{"compound": "CoSi2", "space_group": "Fm-3m", "system": "randomly placed Co vacancies, 5.8 per 100 lattice sites, or 17% of the Co sites", "method": "LDA on PBEsol geometries", "density of states at the Fermi level [states/(eV atom)]": 0.30}
{"compound": "single Au atom on freestanding 1T-HfS2 monolayer with one S vacancy in the top S layer", "method": "rev-vdW-DF2 on r2SCAN+rVV10 geometries", "remark": "the same calculation in r2SCAN+rVV10 missed its lab check", "binding energy (at its deepest site, against the free atom, positive if bound) [eV]": 4.27, "energy relative to the free atom (at the transition state for passing through) [eV]": -0.63, "energy relative to an adatom on the pristine sheet (at its deepest site) [eV]": -3.08, "energy relative to an adatom on the pristine sheet (at the transition state for passing through) [eV]": 0.55}
{"compound": "Mg/Sb co-substituted rutile TiO2 (1 Mg and 2 Sb per 8 f.u., each replacing one Ti)", "system": "lowest-energy atomic arrangement found, Imm2 after optimization at zero stress, referred to ideal rutile axes a ≤ b", "method": "DFT (LDA)", "remark": "not checked against measurements", "lattice constant a [Å]": 4.587, "lattice constant b [Å]": 4.587, "lattice constant c [Å]": 2.996, "volume per formula unit [Å³]": 31.52, "largest deviation of a cell angle from 90° [degrees]": 0.4}
{"compound": "NH2(ads) on Ir(111) with an initial acetylacetonate coverage of 1.9 per nm²", "system": "1.61 nm² cell, acac: acetylacetonate", "method": "rev-vdW-DF2", "net Bader charge on the adsorbate [e]": -0.21, "work function change on adsorption [eV]": -0.15, "highest harmonic wavenumber of the adsorbate [cm-1]": 3423}